a free-standing (111) film of 5 cation layers cut from non-polar orthorhombic (Pbcn) Hf0.5Zr0.5O2, indexed on a 4.9 × 5.7 × 5.2 Å cell, Hf and Zr in alternate planes, with 2 H2O taken up on each face per 48 Å² cell by r2SCAN+rVV10 (remark: not checked against measurements; sensitive to the arrangement of H) => mean cation Bader charge in cation layer 1 (counted from the face with the higher vacuum level) 2.66 e, mean cation Bader charge in cation layer 2 (counted from the face with the higher vacuum level) 2.68 e, mean cation Bader charge in cation layer 3 (counted from the face with the higher vacuum level) 2.68 e, mean cation Bader charge in cation layer 4 (counted from the face with the higher vacuum level) 2.68 e, mean cation Bader charge in cation layer 5 (counted from the face with the higher vacuum level) 2.66 e